crystal; symmetry; case; method; result
Ge; Fd-3m; ordered alloy with P on 1 of 16 Ge sites, neutral Ge15P cell of symmetry F-43m, in shear on (111) along [11-2], other stresses relaxed; r2SCAN; "true stress in shear at 21% strain 4.74 GPa; true stress in shear at 24.5% strain 5.18 GPa; true stress in shear at 28% strain 5.41 GPa; true stress in shear at 31.5% strain 5.44 GPa; true stress in shear at 35% strain 5.54 GPa; true stress in shear at 38.5% strain 5.66 GPa"
cadmium selenide; P63mc; wurtzite structure, in shear on (0001) along [2-1-10], other stresses relaxed; PBEsol; "true stress in shear at 21% strain 2.15 GPa; true stress in shear at 24.5% strain 2.29 GPa; true stress in shear at 28% strain 2.32 GPa; true stress in shear at 29.8% strain 2.29 GPa; true stress in shear at 31.5% strain 2.22 GPa"